1. ordered ScSn0.5Ge0.5SbTe4 in #6: PET-OMat-S (machine-learned potential) (remark: doubtful: it includes the strain energy of another functional's geometry) ΔE_mix vs. R3m ScSnSbTe4 and R3m ScGeSbTe4 1.428 meV/atom